Simulation summary

r2SCAN predicts that InNScY₂ (P4/mmm, #123) has an electron occupation of the 4d subshell per yttrium atom of 1.9, an occupied Y 4d band centre relative to E_F of -2.46 eV, an electron occupation of the 3d subshell per scandium atom of 1.6, an occupied Sc 3d band centre relative to E_F of -2.12 eV, an electron occupation of the 5s subshell per indium atom of 1.1 and an occupied In 5s band centre relative to E_F of -6.14 eV.
r2SCAN+rVV10 gives uranium monoantimonide (R3̄m, #166) an electron occupation of the 6d subshell per uranium atom of 2.4, an electron occupation of the 5f subshell per uranium atom of 3.0, an occupied U 5f band centre relative to E_F of -0.54 eV, an electron occupation of the 5s subshell per antimony atom of 1.4, an occupied Sb 5s band centre relative to E_F of -9.15 eV and an electron occupation of the 5p subshell per antimony atom of 3.5.
r2SCAN predicts that PdSnP (P21/c) has an electron occupation of the 4d subshell per palladium atom of 9.1, an occupied Pd 4d band centre relative to E_F of -4.21 eV, an electron occupation of the 5s subshell per tin atom of 1.5, an occupied Sn 5s band centre relative to E_F of -7.08 eV, an electron occupation of the 5p subshell per tin atom of 2.3 and an occupied Sn 5p band centre relative to E_F of -3.34 eV.
r2SCAN predicts that NiRh3Ga2 (P4/mmm) has an electron occupation of the 3d subshell per nickel atom of 8.6, an occupied Ni 3d band centre relative to E_F of -2.27 eV, an electron occupation of the 4d subshell per rhodium atom of 8.4, an occupied Rh 4d band centre relative to E_F of -2.89 eV, an electron occupation of the 4s subshell per gallium atom of 1.0 and an occupied Ga 4s band centre relative to E_F of -7.90 eV.
r2SCAN predicts that Al₆Au₁₂La (R3̄m, #166) has an electron occupation of the 5d subshell per lanthanum atom of 2.2, an occupied La 5d band centre relative to E_F of -2.72 eV, an electron occupation of the 4f subshell per lanthanum atom of 0.2, an occupied La 4f band centre relative to E_F of -2.65 eV, an electron occupation of the 5d subshell per gold atom of 9.6 and an occupied Au 5d band centre relative to E_F of -5.26 eV.
r2SCAN gives CuGa₃Ge₂La₃ (P6̄2m, #189) an electron occupation of the 4s subshell per gallium atom of 1.2, an occupied Ga 4s band centre relative to E_F of -6.06 eV, an electron occupation of the 4p subshell per gallium atom of 2.0, an occupied Ga 4p band centre relative to E_F of -2.78 eV, an electron occupation of the 4s subshell per germanium atom of 1.3 and an occupied Ge 4s band centre relative to E_F of -8.16 eV.
r2SCAN predicts that O₆PaRb₃Sr₂ (C2/m, #12) has an electron occupation of the 4p subshell per rubidium atom of 6.0, a centre of gravity of the occupied Rb 4p states with respect to the top of the valence band of -10.11 eV, an electron occupation of the 6d subshell per protactinium atom of 1.7, a centre of gravity of the occupied Pa 6d states with respect to the top of the valence band of -2.05 eV, an electron occupation of the 5f subshell per protactinium atom of 1.5 and a centre of gravity of the occupied Pa 5f states with respect to the top of the valence band of -0.96 eV.
r2SCAN+rVV10 predicts that CrNaP₂Se₆ (C2, #5) has an electron occupation of the 3d subshell per chromium atom of 4.7, a centre of gravity of the occupied Cr 3d states with respect to the top of the valence band of -1.92 eV, an electron occupation of the 3p subshell per phosphorus atom of 3.0, an electron occupation of the 4p subshell per selenium atom of 4.5 and a centre of gravity of the occupied Se 4p states with respect to the top of the valence band of -2.45 eV.
r2SCAN gives BiCHf₂ (P6₃/mmc, #194) an electron occupation of the 5d subshell per hafnium atom of 3.0, an electron occupation of the 2p subshell per carbon atom of 3.3, an occupied C 2p band centre relative to E_F of -3.98 eV, an electron occupation of the 6s subshell per bismuth atom of 1.7, an occupied Bi 6s band centre relative to E_F of -11.80 eV and an electron occupation of the 6p subshell per bismuth atom of 3.4.
r2SCAN+U+rVV10 predicts that Cl₆CrLiTl₂ (P3̄m1, #164) has an electron occupation of the 6s subshell per thallium atom of 2.0, a centre of gravity of the occupied Tl 6s states with respect to the top of the valence band of -2.74 eV, an electron occupation of the 6p subshell per thallium atom of 0.7, an electron occupation of the 3d subshell per chromium atom of 4.5, a centre of gravity of the occupied Cr 3d states with respect to the top of the valence band of -1.98 eV and an electron occupation of the 3p subshell per chlorine atom of 5.5.
r2SCAN predicts that Ge₅La (Immm, #71) has an electron occupation of the 5d subshell per lanthanum atom of 2.2, an occupied La 5d band centre relative to E_F of -2.82 eV, an electron occupation of the 4f subshell per lanthanum atom of 0.2, an occupied La 4f band centre relative to E_F of -1.32 eV, an electron occupation of the 4s subshell per germanium atom of 1.4 and an occupied Ge 4s band centre relative to E_F of -8.11 eV.
r2SCAN gives Al₈PdTi₂ (P4/mmm, #123) an electron occupation of the 3d subshell per titanium atom of 3.2, an occupied Ti 3d band centre relative to E_F of -2.09 eV, an electron occupation of the 4d subshell per palladium atom of 9.3, an occupied Pd 4d band centre relative to E_F of -5.22 eV, an electron occupation of the 3p subshell per aluminum atom of 2.2 and an occupied Al 3p band centre relative to E_F of -4.17 eV.
r2SCAN+U predicts that MnO₅Te₂ (P4₂/nbc, #133) has an electron occupation of the 3d subshell per manganese atom of 5.2, a centre of gravity of the occupied Mn 3d states with respect to the top of the valence band of -2.53 eV, an electron occupation of the 5s subshell per tellurium atom of 1.4, a centre of gravity of the occupied Te 5s states with respect to the top of the valence band of -9.40 eV, an electron occupation of the 5p subshell per tellurium atom of 1.9 and a centre of gravity of the occupied Te 5p states with respect to the top of the valence band of -5.32 eV.
r2SCAN predicts that AgNi₆W (P4/mmm, #123) has an electron occupation of the 5d subshell per tungsten atom of 5.0, an occupied W 5d band centre relative to E_F of -3.83 eV, an electron occupation of the 3d subshell per nickel atom of 8.8, an occupied Ni 3d band centre relative to E_F of -1.92 eV, an electron occupation of the 4d subshell per silver atom of 9.8 and an occupied Ag 4d band centre relative to E_F of -5.19 eV.
r2SCAN gives Mg₄Sc₅Ti (P4/mmm, #123) an electron occupation of the 3d subshell per scandium atom of 2.0, an occupied Sc 3d band centre relative to E_F of -0.99 eV, an electron occupation of the 3d subshell per titanium atom of 3.0 and an occupied Ti 3d band centre relative to E_F of -0.88 eV.
r2SCAN+rVV10 predicts that TaTe₆Zr₂ (C2/m, #12) has an electron occupation of the 4d subshell per zirconium atom of 3.0, an occupied Zr 4d band centre relative to E_F of -2.86 eV, an electron occupation of the 5d subshell per tantalum atom of 3.9, an occupied Ta 5d band centre relative to E_F of -3.00 eV, an electron occupation of the 5s subshell per tellurium atom of 1.8 and an occupied Te 5s band centre relative to E_F of -11.39 eV.
r2SCAN+rVV10 gives C₁₄H₂₈Eu₂N₄O₂₄ (P1̄, #2) an electron occupation of the 4f subshell per europium atom of 6.1, a centre of gravity of the occupied Eu 4f states with respect to the top of the valence band of -0.82 eV, an electron occupation of the 2p subshell per carbon atom of 2.2, a centre of gravity of the occupied C 2p states with respect to the top of the valence band of -5.43 eV, an electron occupation of the 2p subshell per oxygen atom of 4.8 and a centre of gravity of the occupied O 2p states with respect to the top of the valence band of -3.08 eV.
r2SCAN predicts that LaOSn (P4/nmm, #129) has an electron occupation of the 5d subshell per lanthanum atom of 1.4, an occupied La 5d band centre relative to E_F of -3.97 eV, an electron occupation of the 4f subshell per lanthanum atom of 0.2, an occupied La 4f band centre relative to E_F of -3.42 eV, an electron occupation of the 5s subshell per tin atom of 1.5 and an occupied Sn 5s band centre relative to E_F of -6.72 eV.
r2SCAN gives BiGeLaO₅ (Pbca, #61) an electron occupation of the 5d subshell per lanthanum atom of 1.1, a centre of gravity of the occupied La 5d states with respect to the top of the valence band of -2.31 eV, an electron occupation of the 4f subshell per lanthanum atom of 0.2, a centre of gravity of the occupied La 4f states with respect to the top of the valence band of -1.39 eV, an electron occupation of the 6s subshell per bismuth atom of 1.7 and a centre of gravity of the occupied Bi 6s states with respect to the top of the valence band of -7.70 eV.
r2SCAN predicts that InIr₂Zr (I4/mmm, #139) has an electron occupation of the 5d subshell per iridium atom of 8.0, an occupied Ir 5d band centre relative to E_F of -2.87 eV, an electron occupation of the 4d subshell per zirconium atom of 2.9, an occupied Zr 4d band centre relative to E_F of -3.26 eV, an electron occupation of the 5s subshell per indium atom of 1.1 and an occupied In 5s band centre relative to E_F of -6.98 eV.
r2SCAN gives Al₇Au₄Y₃ (C2/m, #12) an electron occupation of the 4d subshell per yttrium atom of 2.2, an occupied Y 4d band centre relative to E_F of -2.50 eV, an electron occupation of the 5d subshell per gold atom of 9.5, an occupied Au 5d band centre relative to E_F of -5.82 eV, an electron occupation of the 3p subshell per aluminum atom of 2.3 and an occupied Al 3p band centre relative to E_F of -3.46 eV.
r2SCAN gives Hf₄Mn₅V₃ (Amm2, #38) an electron occupation of the 5d subshell per hafnium atom of 3.2, an occupied Hf 5d band centre relative to E_F of -1.85 eV, an electron occupation of the 3d subshell per vanadium atom of 3.9, an occupied V 3d band centre relative to E_F of -1.68 eV, an electron occupation of the 3d subshell per manganese atom of 5.8 and an occupied Mn 3d band centre relative to E_F of -2.12 eV.
r2SCAN+rVV10 gives Se₄Sn₃ (C2/m, #12) an electron occupation of the 5s subshell per tin atom of 1.7, an occupied Sn 5s band centre relative to E_F of -6.42 eV, an electron occupation of the 5p subshell per tin atom of 1.9, an electron occupation of the 4p subshell per selenium atom of 4.4 and an occupied Se 4p band centre relative to E_F of -3.14 eV.
r2SCAN predicts that FLaO₄Te (C2/m, #12) has an electron occupation of the 5d subshell per lanthanum atom of 1.0, a centre of gravity of the occupied La 5d states with respect to the top of the valence band of -2.29 eV, an electron occupation of the 4f subshell per lanthanum atom of 0.2, a centre of gravity of the occupied La 4f states with respect to the top of the valence band of -1.39 eV, an electron occupation of the 5s subshell per tellurium atom of 0.7 and a centre of gravity of the occupied Te 5s states with respect to the top of the valence band of -7.68 eV.